Simulation summary

formula, symmetry, case, theory, result, experimental value
MgBi2O6, P42/mnm, -, r2SCAN, lattice parameter a 4.843 Å; cell length c 9.761 Å; density 7.808 g/cc; average nearest-neighbor distance 2.087 Å; min. O–1NN distance 2.079 Å; longest O–neighbour distance in the first coordination sphere 2.114 Å, "a = 4.826, c = 9.719 Å (trirutile, X-ray diffraction)"
CdAlSbSe, R3m, -3% biaxial strain in the (0001) plane, HSE06, lattice parameter a 4.221 Å; cell length c 21.66 Å; density 5.071 g/cc; average nearest-neighbor distance 2.532 Å; min. Al–1NN distance 2.425 Å; longest Al–neighbour distance in the first coordination sphere 2.610 Å, -